Formula & Space group & Case & Theory & Lattice constant a [Å] & Mean distance to the nearest neighbour [Å] & Shortest distance from Si to its first shell of neighbours [Å] & Longest distance from Si to its first shell of neighbours [Å] \\
\hline
Hf2GeSiTe2 & P-4m2 & +2% biaxial strain in the (001) plane & PBEsol & 3.775 & 2.796 & 2.669 & 2.810 \\